CsHBr2 [I4/mcm] / r2SCAN (remark: doubtful) / harmonic average of the effective mass of holes over crystal directions 1.298 m_0